{"compound": "Si–N bond cleavage in Si(OH)3-N(CH3)SiH3 (a cluster model of SiCN) by HF together with H3O⁺ in aqueous solution", "system": "3 further explicit waters, etchant at 1 mol/L, its parts already together, associative path", "method": "ωB97M-V/SMD//B3LYP-D4", "remark": "this method missed its lab check", "ΔG(separated reactants → reactant complex) at 25 °C [kJ mol⁻¹]": 3.3, "free energy of TS1 (Si–F formation with H transfer) relative to the isolated reactants at 25 °C [kJ mol⁻¹]": 11.0, "Gibbs free energy of the intermediate (adduct) relative to the separated reactants at 25 °C [kJ mol⁻¹]": -32.5, "G(TS2) − G(separated reactants) for the Si–N bond-breaking step at 25 °C [kJ mol⁻¹]": -9.9, "free energy of the product complex with respect to the isolated reactants at 25 °C [kJ mol⁻¹]": -82.2}
{"compound": "acetic acid adsorbed on diamond(111), with one H on each top C atom", "system": "coverage 1.14 per nm², intact", "method": "r2SCAN+rVV10", "remark": "not checked against measurements", "adsorption energy E_ads (negative = exothermic) [eV]": -0.29}
{"compound": "third intermediate, HF2⁻(aq) cleavage of Si-N in SiF3-N(SiH3)2 (Si₃N₄ cluster)", "system": "6 further explicit waters, etchant at 1 mol/L, associative path; at this point: adduct", "method": "ωB97M-V/SMD//B3LYP-D4", "Si-N Wiberg bond order (bond to the leaving group)": 0.42, "IAO partial charge of the central Si [e]": 1.97, "IAO-derived partial atomic charge on the N being displaced [e]": -1.10}
{"compound": "wurtzite GaN alloyed with Fe at 4.17% of the cation sites", "system": "stress-free, one quasi-random Ga46Fe2N48 cell", "method": "r2SCAN+rVV10", "remark": "not checked against measurements", "kt² [%]": 1.6}